[DFT-r2SCAN] CaSnGeO5 [C2/c]: computed minimum direct energy gap = 3.43 eV
[DFT-HSE06] AsSe₂ [C2]: computed minimum direct energy gap = 1.87 eV
[DFT-r2SCAN] Gd2S3-type yttrium sesquioxide [Pnma]: computed minimum direct energy gap = 3.30 eV [experiment: Y2O3 (Ia-3): band gap 5.6 eV (approximate value)]
[DFT-HSE06] Ca₃Ga₂N₄ [I4₁/acd]: computed minimum direct energy gap = 2.79 eV, computed band gap in the presence of spin-orbit coupling = 2.79 eV, volumetric mass density = 4.23 g/cm³, formation energy with respect to competing phases = 14 meV/atom [experiment: Ca3Ga2N4 (α, C2/c): density 4.211 g/cm³ (monoclinic, X-ray density)]
[DFT-HSE06] Pr₂PdO₄ [I4/mmm] (remark: 4f levels left out): computed minimum direct energy gap = 1.29 eV
[DFT-HSE06] Lu₂Mo₄O₁₅ [P2₁/c]: computed minimum direct energy gap = 5.01 eV, volumetric mass density = 4.88 g/cm³, formation energy with respect to competing phases = 21 meV/atom
[DFT-HSE06] Pb₃TiO₅ [P2₁]: computed minimum direct energy gap = 3.79 eV
[DFT-HSE06] rutile FeF2 [P42/mnm]: computed minimum direct energy gap = 3.81 eV, volumetric mass density = 4.22 g/cm³, formation energy with respect to competing phases = -208 meV/atom [experiment: density 4.28 g/cm³ (rutile)]
[DFT-HSE06] Cu₂HgGeTe₄ [I4̄]: computed minimum direct energy gap = 0.39 eV
[DFT-HSE06] CuMg₂InSe₄ [Cm]: computed minimum direct energy gap = 1.00 eV
[DFT-HSE06] Ga2Sn2S5 [Pna21]: computed minimum direct energy gap = 2.40 eV, computed band gap in the presence of spin-orbit coupling = 2.27 eV [experiment: Ga2Sn2S5 (orthorhombic): band gap 2.14 eV]
[DFT-HSE06] HgIn₄As₄Se [R3m]: computed minimum direct energy gap = 0.30 eV, computed band gap in the presence of spin-orbit coupling = 0.17 eV
[HSEsol] CdZn₂Te₃ [Cc]: computed minimum direct energy gap = 1.94 eV, computed band gap in the presence of spin-orbit coupling = 1.63 eV, volumetric mass density = 5.81 g/cm³, formation energy with respect to competing phases = 5 meV/atom
[DFT-HSE06] Zn₂TaN₃ [Cmc2₁]: computed minimum direct energy gap = 3.58 eV
[r2SCAN+U] HfVBr₆ [P3̄1m]: computed minimum direct energy gap = 2.21 eV
[DFT-HSE06] La₃InTe₆ [Pnnm]: computed minimum direct energy gap = 0.84 eV, computed band gap in the presence of spin-orbit coupling = 0.59 eV